DFT results

tetragonal RuNiSi$_{4}$ (P4/mmm), (101) slab, t$_{film}$ = 12.7 Å | PBEsol (remark: doubtful: the cells may differ in a second way, such as a distortion that only some of them made, so their differences needn't come from the stated change) | mean density of states in a window of roughly ±0.2 eV centred on E$_{F}$ 0.314 states/eV per atom
monoclinic BiSbSeTe$_{2}$ (P2/m), 2D form, 2-layer-thick film | PBE+D3(BJ) | E$_{vac}$ − E$_{VBM}$ 4.88 eV
rock-salt CaTe (Fm-3m), (110) surface, 15.6 Å film | PBEsol | E$_{vac}$ − E$_{VBM}$ 4.29 eV
rubidium bromide (RbBr), thin film exposing the (001) face, ~10 Å thick | HSE06 | E$_{vac}$ − E$_{VBM}$ 6.69 eV
rhombohedral Hf$_{3}$TiCN$_{3}$ (R3m), boron substitutional on nitrogen (BN) (site 1 of 3), 16.7% B doping | rev-vdW-DF2 | mean density of states in a window of roughly ±0.4 eV centred on E$_{F}$ 0.309 states/eV per atom
rhombohedral InSbTe$_{3}$ (R3m), 2D form, 1L | PBEsol+D3(BJ) (remark: doubtful: it includes the strain energy of another functional's geometry) | formation energy from the elements -0.02 eV/atom
hexagonal ordered Ta$_{0.5}$Nb$_{0.5}$N (P$\bar{6}$m2) | PBE | a-axis length 2.976 Å | c-axis lattice parameter 5.602 Å | ρ 11.67 g/cc | mean nearest-neighbour (NN) spacing 2.215 Å | closest atom–atom distance 2.213 Å
orthorhombic WRuO$_{4}$ (Cmmm), (010) slab, t$_{film}$ = 3.4 Å | PBE | work function φ 5.83 eV
trigonal ordered Si$_{0.125}$Ge$_{0.875}$ (P3m1), antimony substitutional on germanium (SbGe) (site 5 of 7), site fraction 1/28 | PBE | computed energy separation between the highest filled and lowest empty states 0.000 eV
corundum-type lutetium(III) sulfide, (0001) slab, t$_{film}$ = 6.0 Å | LDA (remark: doubtful: it includes the strain energy of another functional's geometry) | surface energy 1.08 J/m2
HfZr7C6N2 (C2/m) | PBEsol | formation energy from the elements -1.24 eV/atom
rhombohedral silver cobalt oxide (AgCoO$_{2}$) (R$\bar{3}$m), (11$\bar{2}$0) slab, t$_{film}$ = 7.1 Å | PET-MAD-S 1.6 (machine-learned potential) | surface energy 1.72 J/m2
cubic AgPb$_{3}$ (Fm$\bar{3}$m) | PBEsol (remark: doubtful: the cell and its end members may not have kept one structure) | enthalpy of mixing ΔH$_{mix}$ with respect to pure Im$\bar{3}$m lead and Im$\bar{3}$m silver 126.5 meV/atom
trigonal ordered Sc$_{0.5}$Ga$_{0.5}$N (P3m1), (11$\bar{2}$0) slab, t$_{film}$ = 8.5 Å | PBE | electron affinity 2.58 eV
trigonal ordered W$_{0.25}$Mo$_{0.75}$S$_{1.5}$Se$_{0.5}$ (P3m1), neutral vacancy on the molybdenum sublattice (VMo) (site 2 of 3), 36-atom host supercell | PBE+D3(BJ) (remark: doubtful) | total spin magnetic moment of the cell 0.233 Bohr magnetons | maximum atom-resolved spin moment 0.078 Bohr magnetons
monoclinic BiSb$_{3}$Se$_{2}$Te$_{4}$ (Cm) | PBE+D3(BJ) | a-axis length 19.77 Å | b-axis length 4.214 Å | c-axis lattice parameter 7.308 Å | ρ 6.830 g/cc | mean nearest-neighbour (NN) spacing 2.989 Å | lattice parameter β (conventional cell) 97.03 °